Task: estimate the EAM (force field) result for PdPtNi2 in P2/m (remark: without LO-TO splitting).
Answer: top zone-centre optical mode 272 cm-1

Task: estimate the PBE+D3(BJ) result for GeSSe in P3m1 (remark: without LO-TO splitting).
Answer: top zone-centre optical mode 373 cm-1

Task: estimate the MACE-MPA-0+D3(BJ) (machine-learned potential) result for Cd2HgZn3S6 in P3m1 (remark: without LO-TO splitting).
Answer: top zone-centre optical mode 320 cm-1

Q: What does PBE give for cotunnite-type SrH2 in Pnma (remark: without LO-TO splitting)?
A: The top zone-centre optical mode is 1038 cm-1.